crystal; system; functional; remark; result
low-density non-crystalline InGaZnO4 (mass density 5.24 g/cm³); In atom (bonded to 5 O at 2.05 to 2.17 Å), melt-quench model no. 7, without defects; LAK on r2SCAN geometries; "such values missed their lab check, which had only other elements; a learned potential made the glass"; C_Q(¹¹⁵In) 203 MHz
amorphous In-Ga-Zn-O (In:Ga:Zn = 2:1:2); "In atom (bonded to 5 O; 3.54 Å from the defect) at an O vacancy (charge 0; the missing O was bonded to 2 In, 1 Ga and 1 Zn; nearest metals Zn at 1.5 Å, In at 1.9 Å, Ga at 2.5 Å, In at 2.6 Å and Zn at 3.1 Å)"; LAK on r2SCAN geometries; "such values missed their lab check, which had only other elements; a learned potential made the glass"; C_Q(¹¹⁵In) 252 MHz
amorphous In-Ga-Zn-O (In:Ga:Zn = 4:1:1); "In atom (bonded to 4 O; 3.51 Å from the defect) at an O vacancy (charge 0; the missing O was bonded to 4 In; nearest metals In at 1.7 Å, In at 1.9 Å, In at 2.4 Å, In at 2.7 Å and In at 3.5 Å)"; r2SCAN; "such values missed their lab check, which had only other elements; a learned potential made the glass"; "C_Q(¹¹⁵In) -162 MHz; η (EFG) 0.71"
amorphous In2O3; "In atom (bonded to 5 O; to 6 O without the defect; 2.56 Å from the defect) at interstitial H (charge -1; as a hydroxyl; nearest metals In at 2.6 Å, In at 2.6 Å, In at 2.8 Å, In at 2.9 Å and In at 3.0 Å)"; HSE06 on r2SCAN geometries; "such values missed their lab check, which had only other elements; a learned potential made the glass; it may ionize in a larger cell; metals trap two of the electrons, and in HSE06 such forms are almost never as stable as charge +1; includes a lasting rearrangement of the glass"; C_Q(¹¹⁵In) -215 MHz
amorphous In-Ga-Zn oxide (In:Ga:Zn = 2:2:1); "In atom (bonded to 5 O and 1 H; to 5 O without the defect; 2.04 Å from the defect) at interstitial H (charge -1; as H on metal; nearest metals In at 1.9 Å, In at 2.0 Å, In at 2.2 Å, Zn at 2.9 Å and Ga at 3.2 Å)"; HSE06 on r2SCAN geometries; "such values missed their lab check, which had only other elements; a learned potential made the glass; usually not the lowest form at this charge"; C_Q(¹¹⁵In) -359 MHz
amorphous In-Ga-Zn-O (In:Ga:Zn = 4:2:3); In atom (bonded to 4 O at 2.04 to 2.10 Å), melt-quench model no. 6, without defects; HSE06 on r2SCAN geometries; "such values missed their lab check, which had only other elements; a learned potential made the glass"; C_Q(¹¹⁵In) 182 MHz
amorphous oxide of In and Ga in the atomic ratio 3:1; In atom (bonded to 5 O at 2.06 to 2.24 Å), melt-quench model no. 2, without defects; HSE06 on r2SCAN geometries; "such values missed their lab check, which had only other elements; a learned potential made the glass"; C_Q(¹¹⁵In) -152 MHz
amorphous In-Ga-Zn-O (In:Ga:Zn = 1:3:2); "In atom (bonded to 6 O; 3.14 Å from the defect) at interstitial H (charge -1; as H on metal; nearest metals Zn at 1.7 Å, Zn at 1.7 Å, Zn at 2.4 Å, Zn at 3.1 Å and In at 3.1 Å)"; r2SCAN; "such values missed their lab check, which had only other elements; a learned potential made the glass; usually not the lowest form at this charge"; "C_Q(¹¹⁵In) -209 MHz; η (EFG) 0.56"
amorphous In-Ga-Zn-O (In:Ga:Zn = 10:1:1); "In atom (bonded to 6 O; 3.71 Å from the defect) at an O vacancy (charge +2; the missing O was bonded to 3 In; nearest metals In at 2.1 Å, In at 2.3 Å, In at 2.5 Å, In at 2.9 Å and In at 3.4 Å)"; HSE06 on r2SCAN geometries; "such values missed their lab check, which had only other elements; a learned potential made the glass"; C_Q(¹¹⁵In) 142 MHz
amorphous In-Ga-Zn-O (In:Ga:Zn = 5:1:3); "In atom (bonded to 6 O; 3.37 Å from the defect) at interstitial H (charge +1; as a hydroxyl; nearest metals In at 2.3 Å, In at 2.5 Å, In at 2.6 Å, Ga at 2.6 Å and In at 3.2 Å)"; r2SCAN; "such values missed their lab check, which had only other elements; a learned potential made the glass"; "C_Q(¹¹⁵In) 163 MHz; η (EFG) 0.40"
amorphous oxide of In and Zn in the atomic ratio 5:1; "In atom (bonded to 4 O; 3.71 Å from the defect) at an O vacancy holding one H (charge +1; as H on metal; the missing O was bonded to 3 In; nearest metals In at 2.1 Å, In at 2.3 Å, In at 2.5 Å, In at 3.1 Å and In at 3.2 Å)"; r2SCAN; "such values missed their lab check, which had only other elements; a learned potential made the glass"; "C_Q(¹¹⁵In) -144 MHz; η (EFG) 0.88"
amorphous In-Ga-Zn-O (In:Ga:Zn = 3:2:1); "In atom (bonded to 5 O; 3.74 Å from the defect) at an O vacancy (charge +2; the missing O was bonded to 2 In and 1 Ga; nearest metals In at 2.0 Å, In at 2.4 Å, Ga at 2.6 Å, Ga at 3.0 Å and Ga at 3.4 Å)"; HSE06 on r2SCAN geometries; "such values missed their lab check, which had only other elements; a learned potential made the glass; the sign means little, as η is near 1"; C_Q(¹¹⁵In) -158 MHz
amorphous In-Ga-Zn-O (In:Ga:Zn = 2:1:1); In atom (bonded to 6 O at 2.04 to 2.58 Å), melt-quench model no. 5, without defects; HSE06 on r2SCAN geometries; "such values missed their lab check, which had only other elements; a learned potential made the glass"; C_Q(¹¹⁵In) -213 MHz
amorphous In-Ga-Zn-O (In:Ga:Zn = 3:1:2); "In atom (bonded to 5 O; 3.40 Å from the defect) at interstitial H (charge -1; as H on metal; nearest metals Zn at 1.7 Å, Ga at 1.8 Å, In at 2.6 Å, Ga at 3.2 Å and Zn at 3.2 Å)"; HSE06 on r2SCAN geometries; "such values missed their lab check, which had only other elements; a learned potential made the glass; usually not the lowest form at this charge"; C_Q(¹¹⁵In) -311 MHz
amorphous oxide of In and Zn in the atomic ratio 1:3; "In atom (bonded to 6 O; 3.65 Å from the defect) at an O vacancy holding one H (charge +1; as H on metal; the missing O was bonded to 1 In and 3 Zn; nearest metals Zn at 2.0 Å, Zn at 2.0 Å, In at 2.4 Å, Zn at 2.4 Å and Zn at 3.2 Å)"; r2SCAN; "such values missed their lab check, which had only other elements; a learned potential made the glass"; "C_Q(¹¹⁵In) -134 MHz; η (EFG) 0.81"
amorphous In-Ga-Zn oxide (In:Ga:Zn = 1:2:1); "In atom (bonded to 5 O; to 6 O without the defect; 3.79 Å from the defect) at an O vacancy (charge 0; the missing O was bonded to 3 In and 1 Ga; nearest metals In at 1.3 Å, Ga at 2.0 Å, In at 2.4 Å, In at 2.5 Å and Zn at 3.1 Å)"; r2SCAN; "such values missed their lab check, which had only other elements; a learned potential made the glass"; "C_Q(¹¹⁵In) -234 MHz; η (EFG) 0.74"
amorphous oxide of In and Ga in the atomic ratio 2:1; "In atom (bonded to 5 O; to 6 O without the defect; 2.81 Å from the defect) at interstitial H (charge +1; as a hydroxyl; nearest metals Ga at 2.4 Å, In at 2.4 Å, Ga at 2.6 Å, Ga at 2.6 Å and In at 2.8 Å)"; LAK on r2SCAN geometries; "such values missed their lab check, which had only other elements; a learned potential made the glass; includes a lasting rearrangement of the glass"; C_Q(¹¹⁵In) -253 MHz
amorphous In-Ga-Zn-O (In:Ga:Zn = 1:1:2); "In atom (bonded to 5 O; to 6 O without the defect; 3.69 Å from the defect) at interstitial H (charge -1; as a hydroxyl; nearest metals Zn at 2.5 Å, Zn at 2.6 Å, Ga at 2.9 Å, In at 3.4 Å and Ga at 3.5 Å)"; HSE06 on r2SCAN geometries; "such values missed their lab check, which had only other elements; a learned potential made the glass; metals trap two of the electrons, and in HSE06 such forms are almost never as stable as charge +1"; C_Q(¹¹⁵In) -150 MHz
amorphous In-Ga-Zn oxide (In:Ga:Zn = 5:1:6); "In atom (bonded to 5 O; 3.52 Å from the defect) at an O vacancy holding one H (charge -1; as H on metal; the missing O was bonded to 1 In, 1 Ga and 1 Zn; nearest metals Ga at 1.6 Å, In at 2.2 Å, Zn at 2.9 Å, In at 3.3 Å and In at 3.5 Å)"; HSE06 on r2SCAN geometries; "such values missed their lab check, which had only other elements; a learned potential made the glass; it may ionize in a larger cell; metals trap two of the electrons, and in HSE06 such forms are almost never as stable as charge +1"; C_Q(¹¹⁵In) -230 MHz
amorphous In-Ga-Zn-O (In:Ga:Zn = 2:3:1); "In atom (bonded to 6 O; 3.57 Å from the defect) at an O vacancy holding two H (charge 0; as two H on metals; the missing O was bonded to 1 In and 2 Ga; nearest metals Ga at 1.8 Å, In at 2.1 Å, Ga at 2.5 Å, Zn at 3.3 Å and Ga at 3.4 Å)"; r2SCAN; "such values missed their lab check, which had only other elements; a learned potential made the glass"; "C_Q(¹¹⁵In) 119 MHz; η (EFG) 0.72"
amorphous In-Ga-Zn-O (In:Ga:Zn = 2:1:3); "In atom (bonded to 6 O; 3.81 Å from the defect) at interstitial H (charge -1; as H on metal; nearest metals Zn at 1.7 Å, In at 2.0 Å, Zn at 3.0 Å, In at 3.0 Å and Zn at 3.5 Å)"; r2SCAN; "such values missed their lab check, which had only other elements; a learned potential made the glass; usually not the lowest form at this charge"; "C_Q(¹¹⁵In) 217 MHz; η (EFG) 0.13"
amorphous In-Ga oxide (In:Ga = 1:5); "In atom (neighbours O at 2.07, 2.12, 2.13, 2.14, 2.26 and 2.64 Å; nearest metal Ga at 3.03 Å; 2.43 Å from the defect) at interstitial H (charge +1; as a hydroxyl; nearest metals In at 2.4 Å, Ga at 2.5 Å, In at 2.6 Å, Ga at 3.0 Å and Ga at 3.4 Å)"; LAK on r2SCAN geometries; "such values missed their lab check, which had only other elements; a learned potential made the glass"; "C_Q(¹¹⁵In) 355 MHz; η (EFG) 0.24"